Computed values

Formula; Space group; Theory; Theoretical Eg [eV]; experiment
monoclinic beryllium aluminum fluoride (BeAlF5); C2/c; HSE06; 10.67; -
trigonal Nb5C4O2; P-3m1; r²SCAN; 0.00; -
monoclinic LiInSnGeN4; Pc; r2SCANh; 2.26; -
orthorhombic cesium zinc aluminum telluride (CsZn2AlTe4); Ama2; HSEsol; 2.29; -
rhombohedral Ba4MgTiNb2O12; R-3m; r²SCAN; 2.84; -
Al3SbTe3; Amm2; HSE06; 1.33; -
Ba2CdNbO6; I4/m; r²SCAN; 0.00; -
monoclinic Mg3Te2Se2; P21/c; HSEsol; 2.19; -
rhombohedral silver uranium sulfide (AgUS3); R-3; HSE06; 1.92; -
monoclinic BaCa2MgCd5AsP5; Cm; DD-r2SCANH with spin-orbit coupling; 1.75; -
cubic iridium silicide (IrSi2); Fm-3m; r²SCAN; 0.00; -
claudetite I (As2O3); -; HSE06; 5.02; band gap = 4.0 eV (monoclinic)
orthorhombic barium indium oxide (BaInO); Pbcm; r²SCAN; 0.00; -
InAl3As4; R3m; r2SCAN+rVV10; 1.34; -
rhombohedral scandium hafnium titanium nitride (Sc3HfTiN5); R3m; PBEsol; 0.00; -
cubic TiAuTl intermetallic; F-43m; HSE06; 0.57; -